Calculated properties

formula & case & functional & remark & result \\
\hline
clean aluminum (111) surface & ordered monolayer of the phosphonic acid C10H6F17O3P (R-PO(OH)2 → RPO3* + H2, R = 1H,1H,2H,2H-perfluorodecyl), 2.9 × 10¹⁴ molecules/cm², 1 per cell & rev-vdW-DF2 & this kind of calculation missed its lab check; such changes were mostly too negative; a thicker slab binds a little more weakly & work function shift relative to the uncoated surface 0.79 eV \\
bare AlN(101̄0) surface & ordered monolayer of the phosphonic acid C12H27O3P (R-PO(OH)2 → RPO3H* + H*, R = dodecyl, H* on a surface anion), 4.32 × 10¹⁴ molecules/cm², 2 per cell & rev-vdW-DF2 & this kind of calculation missed its lab check; such changes were mostly too negative; protons moved, so the layer isn't quite the equation's product; the molecules pull a cation off the surface, and may etch it & coating-induced vacuum level shift without band bending -0.78 eV \\
clean nickel (111) surface & ordered monolayer of the carboxylic acid C3H6O2 (R-COOH → RCOO* + ½ H2, R = ethyl), 5.5 × 10¹⁴ molecules/cm², 2 per cell & optB88-vdW on rev-vdW-DF2 geometries & this kind of calculation missed its lab check; such changes were mostly too negative; noisy by about 0.05 eV & work function shift relative to the uncoated surface -1.46 eV \\
bare GaN(10-10) & ordered monolayer of the carboxylic acid C7HF5O2 (R-COOH → RCOO* + H*, R = pentafluorophenyl, H* on a surface anion), 3.04 molecules per nm², 1 per cell & r2SCAN+rVV10 on rev-vdW-DF2 geometries & this kind of calculation missed its lab check; such changes were mostly too negative & coating-induced vacuum level shift without band bending -0.36 eV \\
clean platinum (111) surface & ordered monolayer of the alkyne C20H38 (R-C≡CH → RCC* + ½ H2, R = octadecyl), 3.75 × 10¹⁴ molecules/cm², 1 per cell & rev-vdW-DF2 & this kind of calculation missed its lab check; such changes were mostly too negative & work function shift relative to the uncoated surface -2.35 eV \\
unpassivated θ-TaN(0001), Ta-terminated & ordered monolayer of the amine C10H6F17N (R-NH2 → RNH2*, R = 1H,1H,2H,2H-perfluorodecyl), 2.69 × 10¹⁴ molecules/cm², 1 per cell & r2SCAN+rVV10 on rev-vdW-DF2 geometries & this kind of calculation missed its lab check; such changes were mostly too negative & work function shift relative to the uncoated surface -1.41 eV \\
clean tantalum (110) surface & ordered monolayer of the alkyne C10H18 (R-C≡CH → RCC* + ½ H2, R = octyl), 4.35 × 10¹⁴ molecules/cm², 1 per cell & BEEF-vdW on rev-vdW-DF2 geometries & this kind of calculation missed its lab check; such changes were mostly too negative & work function shift relative to the uncoated surface -0.91 eV \\
bare rutile SnO2(110) & ordered monolayer of the sulfonic acid C10H5F17O3S (R-SO3H → RSO3* + H*, R = 1H,1H,2H,2H-perfluorodecyl, H* on a surface anion), 1.86 molecules per nm², 2 per cell & optB88-vdW on rev-vdW-DF2 geometries & this kind of calculation missed its lab check; sensitive to the slab's thickness; such changes were mostly too negative & coating-induced vacuum level shift without band bending -0.76 eV \\
clean copper (100) surface & ordered monolayer of the carboxylic acid C12H25NO2 (R-COOH → RCOO* + ½ H2, R = 11-aminoundecyl), 4.51 × 10¹⁴ molecules/cm², 2 per cell & r2SCAN+rVV10 on rev-vdW-DF2 geometries & this kind of calculation missed its lab check; such changes were mostly too negative & work function shift relative to the uncoated surface -1.62 eV \\
bare rutile TiO2(110) & ordered monolayer of the phosphonic acid C18H39O3P (R-PO(OH)2 → RPO3H* + H*, R = octadecyl, H* on a surface anion), 2.61 molecules per nm², 1 per cell & rev-vdW-DF2 & this kind of calculation missed its lab check; sensitive to the slab's thickness; such changes were mostly too negative & coating-induced vacuum level shift without band bending -1.19 eV \\